## Ga3NiCa3 in #12
DFT-r2SCAN results
spectral reflectance R(λ) at 450 nm: 52 %
spectral reflectance R(λ) at 550 nm: 60 %
spectral reflectance R(λ) at 633 nm: 62 %
spectral reflectance R(λ) at 650 nm: 63 %

## europous fluoride in #225
DFT-HSE06 results
calculated band-gap energy: 2.45 eV

## ScY6Te8 in #225
r2SCAN+rVV10 results
average QTAIM atomic volume of Y: 16.9 Å^3
average QTAIM atomic volume of Sc: 12.9 Å^3
average QTAIM atomic volume of Te: 42.4 Å^3

## Sn2PtRh2 in #36
DFT-r2SCAN results
bulk elastic modulus: 161 GPa

## MnSrF6 in #148
r2SCAN+U results
opposite-spin valence band edge below the VBM: 0.32 eV
width of the fully spin-polarized energy window above the CBM: 0.68 eV

## AlZnIrCa in #36
DFT-r2SCAN results
nearest-neighbour Ir–Al distance: 2.48 Å
nearest-neighbour Ir–Zn distance: 2.56 Å
nearest-neighbour Ca–Ir distance: 2.95 Å

## ZrY3N4 in #65
DFT-r2SCAN results
Y 4d PDOS at EF (states/eV/Y atom): 0.19
Zr 4d PDOS at EF (states/eV/Zr atom): 0.35
N 2p PDOS at EF (states/eV/N atom): 0.055

## AuPt3Sr2Sb4 in #115
DFT-r2SCAN results
Drude plasma energy ħΩ_p: 4.09 eV
rms Fermi velocity ⟨v_F²⟩^(1/2): 6.62 ×10⁵ m/s
λ × ρ0: 21.3 ×10⁻¹⁶ Ω m²
min. plasma freq.: 3.23 eV
ωp,max: 4.46 eV
ρ0λ along the best axis: 18.3 ×10⁻¹⁶ Ω m²

## CuNiAlF6 in P-31c
r2SCAN+U results
electron density-of-states effective mass: 38 m_0
NC (300 K): 5.8e+21 cm^-3
separation between the lowest conduction band and the next one of the same spin: 0.00 eV
hole effective mass: 27 m_0
density of states effective mass of holes: 39 m_0
300 K effective density of valence-band states NV: 6e+21 cm^-3

## Rh2Mg9Ca3 in #71
DFT-r2SCAN results
spectral reflectance R(λ) at 450 nm: 64 %
spectral reflectance R(λ) at 550 nm: 65 %
spectral reflectance R(λ) at 633 nm: 71 %
spectral reflectance R(λ) at 650 nm: 72 %

## Ni2Cu3 in R-3m
DFT-r2SCAN results
average volume per atom: 11.0 Å3/atom

## AlIn2LaS6 in #15
r2SCAN+rVV10 results
energy separation between the two highest valence bands: 0.13 eV

## tungstia in #167
DFT-r2SCAN results
E above hull: 40 meV atom⁻¹
cohesive energy Ec: 6.40 eV per atom
crystallographic density Dx: 7.37 g/cc
heat of formation with spin-orbit effects included: -2.258 eV per atom
lab value: WO3 (P21/c): cohesive energy 2439.8 kJ/mol, or 6.3217 eV per atom (atomisation enthalpy at 298 K); WO3 (monoclinic, P21/c): density 7.2 g/cm³; WO3 (yellow, P21/c): formation enthalpy -840 kJ/mol (298 K)

## Ga4AgMg3 in #71
DFT-r2SCAN results
silver electric field gradient (Vzz): 9.01 ×10²¹ V/m²
asymmetry parameter of the electric field gradient at Ag: 0.54
gallium electric field gradient (Vzz): 6.00 ×10²¹ V/m²
asymmetry parameter of the electric field gradient at Ga: 0.82
size of the Ga NMR quadrupolar coupling CQ: 24.8 MHz
highest nuclear quadrupole resonance frequency of gallium: 13.7 MHz

## Al2AgKCl8 in #148
r2SCAN+rVV10 results
nearest-neighbour Al–Cl distance: 2.14 Å
nearest-neighbour Ag–Cl distance: 2.75 Å
nearest-neighbour K–Cl distance: 3.49 Å

## Ca3SbP in Pmmn
r2SCAN+rVV10 results
me*[100]: 0.31 m_0
me* along c: 0.54 m_0
electron effective mass me* along the b direction: 0.92 m_0